Simulation summary

r2SCAN predicts that Ti12N(0001) (space group P-31m) (slab: large) has a chlorine adsorption energy calculated with the r²SCAN functional of -3.11 eV, an energy of adsorption of OH (r²SCAN meta-GGA) of -2.97 eV and a r²SCAN adsorption energy difference ΔE_Cl − ΔE_OH of -0.14 eV. r2SCAN gives Ti2Be3Ga(0001) (space group P63/mmc) (slab: large) a chlorine adsorption energy calculated with the r²SCAN functional of -2.05 eV, an energy of adsorption of OH (r²SCAN meta-GGA) of -2.20 eV and a r²SCAN adsorption energy difference ΔE_Cl − ΔE_OH of 0.16 eV.